Computed values

the CrB-type calcium monosilicide(010) surface was studied in r2SCAN+rVV10, where its workfunction equals 1.99 eV.

Within DFT-PBE, the orthorhombic Rh1 Y1(010) surface in Cmcm is found to have a workfunction of 3.33 eV.

Within DFT-r2SCAN, the tetragonal La1 Re1 Si1(001) surface in P4/nmm is found to have a workfunction of 2.23 eV.

the rhombohedral Ge1 Rh3 Y2(01-12) surface in R-3m (alternate slab termination) was studied in r2SCAN+rVV10, where its workfunction equals 3.75 eV.

Within r2SCAN+rVV10, the cubic Rh1 Yb1(110) surface in Pm-3m is found to have a workfunction of 3.58 eV.

Within DFT-r2SCAN, the orthorhombic Ir1 Pa1(111) surface in Cmcm is found to have a workfunction of 3.48 eV.

Within r2SCAN+rVV10, the (0001) surface of CsC6 in P63/mmc is found to have a workfunction of 2.20 eV.

Within DFT-r2SCAN, the tetragonal Ac1 Rh2 Si2(103) surface in I4/mmm is found to have a workfunction of 3.41 eV.

Within DFT-PBE, the rhombohedral Al1 Ir3 La2(01-12) surface in R-3m (alternate slab termination) is found to have a workfunction of 3.24 eV.

Within DFT-r2SCAN, the (0001) face of hexagonal molybdenum dinitride (MoN2) in P6_3/mmc is found to have a workfunction of 6.75 eV.

the fluorite-type platinum dialuminide(111) surface was studied in DFT-r2SCAN, where its workfunction equals 4.19 eV.

the cubic Ru2 Sn1 Zr1(110) surface in Fm-3m was studied in DFT-r2SCAN, where its workfunction equals 4.13 eV.